r2SCAN+rVV10 predicts that the etch step NF3(g) → F (on 1 C) + NF2 (near the surface, with no covalent bond to it) (NF3 breaking its N-F bond) on bare diamond(100)(2×1) in the symmetric-dimer configuration (lateral cell size: 1.01 nm²) (remark: r2SCAN+rVV10's magnetism here may be an artefact) has a scissile F–N bond length in the transition structure of 1.65 Å and a lower limit on the imaginary-mode frequency νi at the saddle point of 586 1/cm. r2SCAN+rVV10 gives the etch step NF3(g) → 2 F (each on 1 Hf) + NF (on 1 O), with the surface's Hf-O parted (NF3 breaking its N-F bond) on bare a-HfO2 slab (in-plane supercell area: 1.19 nm2) (remark: one patch of a glass that a learned potential made) a F-N separation at the saddle point (bond broken in the reaction) of 1.67 Å and a lower bound on the imaginary frequency of the first-order saddle point of 96 1/cm.